Sr₂CaO₃ (space group Fddd) / HSE / computed least direct gap 4.89 eV / computed band gap with spin-orbit coupling 4.87 eV
ordered BaPd₃Ga₀.₅Al₀.₅ (space group R3̄m) / r²SCAN / nearest neighbours (Pd–Al) 2.44 Å / nearest neighbours (Pd–Ga) 2.54 Å / nearest neighbours (Ba–Pd) 3.24 Å
AgInZrTe₃ (space group P2₁/m) / r2SCAN+rVV10 / mean Bader charge (Ag) 0.01 e / mean Bader charge (In) 0.60 e / mean Bader charge (Zr) 1.76 e / mean Bader charge (Te) -0.79 e
Cu₅O₂(SeO₃)₂Cl₂ (space group P2₁/c) / r2SCAN+U / mean Bader charge (Cu) 1.19 e / mean Bader charge (Se) 2.10 e / mean Bader charge (Cl) -0.63 e / mean Bader charge (O) -1.12 e